{"formula": "monoclinic MnFrHP3O10", "sg": "No. 5", "xc": "r2SCAN+U", "principal EFG component V_zz at the Fr site [×10²¹ V/m²]": 16.4, "Fr-site field-gradient asymmetry parameter": 0.33, "principal EFG component V_zz at the Mn site [×10²¹ V/m²]": -5.46, "Mn-site field-gradient asymmetry parameter": 0.12, "modulus of the manganese nuclear quadrupole coupling e²Qq/h [MHz]": 43.6, "position of the highest-frequency peak in the manganese NQR spectrum [MHz]": 13.0}
{"formula": "monoclinic niobium tungsten telluride NbWTe4", "sg": "No. 8", "xc": "r2SCAN+rVV10", "elastic modulus c44 [GPa]": 39.6, "elastic modulus c55 [GPa]": 20.2, "elastic modulus c66 [GPa]": 33.0, "elastic modulus c15 [GPa]": -1.4, "elastic modulus c25 [GPa]": -3.8, "elastic modulus c35 [GPa]": -36.6}
{"formula": "orthorhombic Ca-La-Zn compound CaLaZn4", "sg": "No. 44", "xc": "DFT (r2SCAN)", "bare intraband plasma frequency ħω_p [eV]": 3.57, "lowest unscreened intraband plasma energy over electric-field directions [eV]": 3.28, "lowest plasmon excitation energy [eV]": 12.23, "negative of the ratio of the real to the imaginary part of the permittivity at 633 nm": 0.67, "solar absorptance at zero transmittance [%]": 35, "visible transmittance T_vis at a film thickness of 10 nm [%]": 27}
{"formula": "cubic niobium tin telluride Nb6SnTe", "sg": "No. 200", "xc": "DFT (r2SCAN)", "remark": "metallic, and in good metals electrons carry most of the heat", "B/G ratio": 2.09, "longitudinal sound velocity [km/s]": 5.66, "transverse sound velocity [km/s]": 3.06, "average speed of sound [km/s]": 3.41, "θ_Debye [K]": 384, "κ_L,min [W/mK]": 0.94}